Simulation summary

Q: What does r2SCAN give for the (10-13) surface of La4InO3 (P63/mmc)?
A: The surface formation energy is 0.81 J/m2.

Task: estimate the r2SCAN+rVV10 result for the (311) surface of spinel MgRh2O4 (Fd-3m).
Answer: surface formation energy 2.16 J/m2

Task: estimate the r2SCAN+U result for the (100) facet of NaBi2SbO6 (Pa-3, cubic).
Answer: surface formation energy 0.99 J/m2

Q: What does PBEsol give for the (111) surface of TiTaRu2 (Fm-3m)?
A: The surface formation energy is 2.71 J/m2.

Q: What does PBEsol give for the (02-21) surface of V3W (R-3m)?
A: The surface formation energy is 2.91 J/m2.

Task: estimate the r2SCAN result for the (110) facet of ordered Mg0.75Cd0.25Se0.125S0.875 (I4/mmm, tetragonal).
Answer: surface formation energy 0.44 J/m2

Task: estimate the r2SCAN result for the (110) facet of LiTiO2 (P-4m2, tetragonal).
Answer: surface formation energy 0.96 J/m2

Task: estimate the r2SCAN+rVV10 result for the (10-11) surface of MoTe3O9 (P31c).
Answer: surface formation energy 0.65 J/m2